DFT results

At the BEEF-vdW level, Na₂ZnBr₄ [#65] (remark: doubtful) shows a hole effective mass (harmonic mean over directions) of 2.464 m_0.